Q: What does r2SCAN+U give for RbUV$_{2}$O$_{8}$ [P$\bar{3}$m1, no. 164]?
A: The local magnetic moment on U is 0.89 μ_B.

Task: estimate the r2SCAN+rVV10 shifted to the HSE06 gap result for C$_{20}$H$_{42}$S$_{2}$ [P$\bar{1}$, no. 2].
Answer: direct absorption edge (α = 1 μm⁻¹) 5.90 eV, theoretical absorption onset relative to the band gap 0.25 eV, direct absorption edge (α = 10 μm⁻¹) 7.41 eV, direct absorption coefficient at 589 nm 0.00 per μm and maximum theoretical PV efficiency for a 0.5-micrometer-thick absorber (direct absorption only) 0.0 %

Task: estimate the HSE06 hybrid DFT result for MgCoBO$_{4}$ [Pnma, no. 62].
Answer: theoretical VBM–CBM gap 4.40 eV

Q: What does r2SCAN meta-GGA give for ZrAsO$_{4}$ [Cm, no. 8]?
A: The electron effective mass m$_{e}$* at 18° to [10$\bar{1}$] is 0.83 m₀, the electron m* (∥ b) is 0.97 m₀ and the conduction-band effective mass along the [101] axis is 5.3 m₀.

Q: What does r2SCAN meta-GGA give for Cd$_{2}$OS [P3m1, no. 156]?
A: The B/G is 5.03, the longitudinal sound velocity is 4.14 km s⁻¹, the v$_{t}$ is 1.64 km s⁻¹, the average sound velocity is 1.86 km s⁻¹, the T$_{D}$ is 202 K and the κ$_{L}$,min is 0.55 W/(m K).

Task: estimate the r2SCAN+U+rVV10 result for Na$_{3}$Tl$_{3}$CrBr$_{8}$ [C2/m, no. 12].
Answer: Tl 6s electron count per atom (filled states) 1.9, band center ε_6s − E$_{VBM}$ of occupied Tl states -4.54 eV, Tl 6p electron count per atom (filled states) 0.8, Cr 3d electron count per atom (filled states) 4.6, band center ε_3d − E$_{VBM}$ of occupied Cr states -1.86 eV and Br 4p electron count per atom (filled states) 5.5

Task: estimate the r2SCAN+rVV10 result for orthorhombic Ag2ScAlSe4 [Pmn21, #31].
Answer: average volume per atom 25.6 Å3/atom

Task: estimate the r2SCAN meta-GGA result for BaNiAs [P213].
Answer: real part of the dielectric function at 633 nm 0.76 and imaginary part of the dielectric function at 633 nm 13

Task: estimate the r2SCAN meta-GGA result for C$_{16}$H$_{12}$N$_{2}$S$_{3}$ [P$\bar{1}$, no. 2].
Answer: r2SCAN band gap without spin-orbit coupling 3.39 eV

Task: estimate the r2SCAN meta-GGA result for MgAu$_{2}$ZnAl [P3m1, no. 156].
Answer: ρλ along the worst axis 15.5 ×10⁻¹⁶ Ω m²

Q: What does r2SCAN shifted to the HSE06 gap give for Sr$_{2}$Mg(BO$_{3}$)$_{2}$ [R$\bar{3}$m, no. 166]?
A: The refractive index perpendicular to the c axis at 589 nm is 1.76 and the refractive index n$_{c}$ at 589 nm is 1.69.

Task: estimate the r2SCAN meta-GGA result for CoRuAlSi [Pmmm, no. 47].
Answer: average Bader volume of Co 13.5 Å3, average Bader volume of Ru 18.5 Å3, average Bader volume of Al 4.2 Å3 and average Bader volume of Si 11.0 Å3